Computed values

We ran PBEsol on HfSnO4 (Pmma, no. 51) ((100) in-plane biaxial strain of -3%) and found that its hole conductivity effective mass (directional harmonic mean) is 3.557 mₑ, its energy relative to the unstrained structure is 25.87 meV/atom and its average in-plane normal stress (+ tensile, − compressive) is -7.037 GPa.